Simulation summary

rutile SnO$_2$, vanadium hopping between interstitial positions, path: the lowest for long-range travel along one line, charge +4 by PBEsol (remark: the supercell may bias an open shell's anisotropy; not checked against measurements) => strain derivative of the migration barrier for biaxial strain in the (001) plane (tensile positive) -64 meV/%, strain derivative of the migration barrier for uniaxial stress along [100] (tensile strain positive) -12 meV/%
near-surface F out-diffusion in Rh(100), 6 F adatoms per cell (10.4 per nm²), the least tightly bound one going from its lowest-energy absorbed state 2.15–4.3 Å deep to the lowest-energy one up to 2.15 Å deep, the rest staying on the surface by RPBE on rescaled rev-vdW-DF2 geometries (remark: not checked against measurements; the saddle leads to a state with a displaced host atom; the saddle leads to a state with another adatom moved; not the effective barrier, as the route passes a lower minimum that would trap the atom) => saddle-point energy relative to the initial site, ZPE not included 0.39 eV